Simulation summary

PBEsol run on zinc blende gallium phosphide, neutral V_{P} center, supercell of 32 atoms, under phosphorus-rich conditions finished: formation energy = 3.6 eV
r2SCAN+rVV10 run on ordered Hf₀.₅Ti₀.₅O₂ (C2/m, no. 12), (100)-oriented surface, film thickness 10.3 Å finished: electron affinity = 3.5 eV
PBE+D3(BJ) run on NbWS₂Se₂ (P3m1, no. 156), N_{Se} center (next to 3 Nb), on 1 of 8 sublattice sites finished: lattice constant a = 3.262 Å, lattice constant c = 12.40 Å, mean distance from the doped site to its 3 nearest neighbours = 2.014 Å, change in volume per atom = -1.103 %
r2SCAN+D3(BJ) run on Sn₃Se₅S (R3, no. 146), two-dimensional crystal, 2 ML (remark: doubtful) finished: electron affinity = 5.4 eV
HSEsol run on HgCdSe2 (P3m1), (11-20) surface, 6.6 Å film finished: computed band gap = 2.1 eV
r2SCAN run on Mo₂W₂SeTe₇ (Pm, no. 6) finished: density of states within about 0.4 eV of the Fermi level = 0.246 states/eV per atom
PBEsol run on cubic strontium titanate (Pm3̄m, no. 221), Hf_{Ti} center, on 1 of 7 sublattice sites (remark: doubtful) finished: substitution energy = -0.8 eV
PET-MAD-S 1.6 (machine-learned potential) run on FeB-type hafnium monosilicide, (100)-oriented surface, film thickness 10.4 Å finished: surface energy = 2.7 J/m²
PBE run on vanadium(III) chloride, two-dimensional crystal finished: largest spin moment on one atom = 1.789 μB
r2SCAN run on SnGe2SiO8 (Imm2), neutral Ge vacancy (site 2 of 2), 36-atom cell finished: mean outward shift of the defect site's first shell of neighbours = 0.106 Å, largest shift of a host atom = 0.344 Å
PET-MAD-S 1.6 (machine-learned potential) run on Mo₂WTa₃ (Amm2, no. 38), neutral Ta_{Mo} center (14-fold site), vs. pure elements, 36 atoms/cell finished: formation energy = -0.1 eV
MACE-MPA-0 (machine-learned potential) run on ordered AlP₀.₇₅As₀.₂₅ (Amm2, no. 38) finished: bulk modulus = 95 GPa
PBE run on epsilon-FeSi (P213), (001) surface, 11.1 Å film (remark: doubtful: it includes the strain energy of another functional's geometry) finished: surface energy = 2.4 J/m²
SevenNet-0 (machine-learned potential) run on ordered Mg₀.₅Zn₀.₅F₂ (Cmmm, no. 65), Al_{Zn} center, doped at 1 in 4, biaxially strained by -2% in the (001) plane (tetragonal {001}) finished: substitution energy = -2.7 eV
HSE06@PBE run on CdPbS₂ (R3̄m, no. 166) finished: computed band gap = 1.3 eV
PBEsol run on PbSnZr₂Ba₄O₁₂ (I4/mmm, no. 139) (remark: doubtful) finished: hole mass (harmonic mean over directions) = 1.285 m_e